Calculated properties

the Pd3CuZn (001) surface (Cmcm, No. 63) (t_film = 6.1 Å) was studied in PBEsol, where its surface energy σ equals 1.8 J/m². Within r2SCAN+rVV10, the Ni3AuInBi (11-20) surface (P3m1, No. 156) (t_film = 8.8 Å) is found to have a surface energy σ of 1.0 J/m². the MgCuAs (10-10) surface (P6_3mc, No. 186) (t_film = 10.6 Å) was studied in PET-OMat-S (machine-learned potential), where its surface energy σ equals 1.0 J/m². Within PBEsol, the RuPt2 (001) surface (I4/mmm, No. 139) (t_film = 5.8 Å) is found to have a surface energy σ of 2.0 J/m². the Ni3Cu (100) surface (Imm2, No. 44) (t_film = 7.4 Å) was studied in PBEsol, where its surface energy σ equals 2.5 J/m². the ZnSiO3 (001) surface (Pnma, No. 62) (t_film = 9.6 Å) was studied in r2SCAN+rVV10, where its surface energy σ equals 1.6 J/m². Within WC, the MgGeSb2 (11-20) surface (P3m1, No. 156) (t_film = 8.9 Å) (remark: doubtful: it includes the strain energy of another functional's geometry) is found to have a surface energy σ of 0.3 J/m². the BaSnO3 (010) surface (C2/c, No. 15) (t_film = 10.4 Å) was studied in MACE-MPA-0+D3(BJ) (machine-learned potential), where its surface energy σ equals 1.0 J/m². the YGa3Al2 (11-20) surface (P-3m1, No. 164) (t_film = 4.5 Å) was studied in PBEsol, where its surface energy σ equals 1.0 J/m². the MoInO4 (010) surface (Cmmm, No. 65) (t_film = 10.2 Å) was studied in PBEsol (remark: doubtful: the cell isn't fully relaxed), where its surface energy σ equals 0.6 J/m². Within MEAM (force field), the Fe5Al2 (10-11) surface (R-3m, No. 166) (t_film = 10.2 Å) is found to have a surface energy σ of 2.1 J/m². Within HSE06, the NbW8 (100) surface (I4/mmm, No. 139) (t_film = 19.0 Å) (remark: doubtful: it includes the strain energy of another functional's geometry) is found to have a surface energy σ of 4.6 J/m². the Rh2Ga5 (001) surface (C2/c, No. 15) (t_film = 7.1 Å) was studied in HSE06 (remark: doubtful: it includes the strain energy of another functional's geometry), where its surface energy σ equals 1.0 J/m². Within r2SCAN, the RbBS2 (10-10) surface (R-3c, No. 167) (t_film = 7.6 Å) is found to have a surface energy σ of 0.3 J/m². Within TM, the Ba2Ag (10-10) surface (P-3m1, No. 164) (t_film = 12.3 Å) (remark: doubtful: it includes the strain energy of another functional's geometry) is found to have a surface energy σ of 0.5 J/m². Within r2SCAN+SOC, the TiMo8 (010) surface (C2/m, No. 12) (t_film = 8.8 Å) (remark: doubtful: it includes the strain energy of another functional's geometry) is found to have a surface energy σ of 3.0 J/m². Within HSE06, the AuAgCuIn3 (110) surface (C2/m, No. 12) (t_film = 14.1 Å) (remark: doubtful: it includes the strain energy of another functional's geometry) is found to have a surface energy σ of 0.5 J/m². Within rev-vdW-DF2, the vacancy-ordered double perovskite Rb2PdI6 (111) surface (t_film = 12.8 Å) is found to have a surface energy σ of 0.2 J/m². Within HSE06, the LaSc2Ni (110) surface (P4/mmm, No. 123) (t_film = 6.9 Å) (remark: doubtful: it includes the strain energy of another functional's geometry) is found to have a surface energy σ of 1.0 J/m². the V2ZnN (11-20) surface (R-3m, No. 166) (t_film = 8.6 Å) was studied in HSE06 (remark: doubtful: it includes the strain energy of another functional's geometry), where its surface energy σ equals 2.3 J/m². the ScZrSnC (10-10) surface (P6_3mc, No. 186) (t_film = 11.6 Å) was studied in PBEsol, where its surface energy σ equals 2.2 J/m². Within r2SCAN, the Al2Ge2O7 (010) surface (P2_1/c, No. 14) (t_film = 14.4 Å) is found to have a surface energy σ of 1.2 J/m². Within r2SCAN+SOC, the HfAuAg (110) surface (P4/mmm, No. 123) (t_film = 7.5 Å) (remark: doubtful: it includes the strain energy of another functional's geometry) is found to have a surface energy σ of 1.3 J/m². The (100) surface of Fe4Pt2Pd2Ni (C2/m) (5.4 Å film) was studied in r2SCAN, where its surface energy σ equals 2.0 J/m². the PtPd5 (100) surface (C2/m, No. 12) (t_film = 9.0 Å) was studied in PBEsol, where its surface energy σ equals 1.7 J/m². The (10-10) surface of Hf2AlC MAX phase (P63/mmc) (8.4 Å film) was studied in PBEsol, where its surface energy σ equals 2.6 J/m². Within r2SCAN, the Fe8Sn (001) surface (I4/mmm, No. 139) (t_film = 7.1 Å) is found to have a surface energy σ of 2.0 J/m². Within optPBE-vdW, the Ba2Zn (101) surface (I4/mcm, No. 140) (t_film = 8.2 Å) (remark: doubtful: it includes the strain energy of another functional's geometry) is found to have a surface energy σ of 0.4 J/m². the WTi3Mo2C6 (100) surface (C2/m, No. 12) (t_film = 13.7 Å) was studied in HSE06 (remark: doubtful: it includes the strain energy of another functional's geometry), where its surface energy σ equals 3.3 J/m². Within r2SCAN, the LaScGa2 (110) surface (Fm-3m, No. 225) (t_film = 5.0 Å) is found to have a surface energy σ of 0.9 J/m². Within LDA, the MoCr3Rh4 (100) surface (I4/mmm, No. 139) (t_film = 7.5 Å) (remark: not the ground state; doubtful: it includes the strain energy of another functional's geometry) is found to have a surface energy σ of 3.4 J/m². the TiSi2-type TiGe2 (001) surface (t_film = 10.9 Å) was studied in MACE-MPA-0 (machine-learned potential), where its surface energy σ equals 1.4 J/m².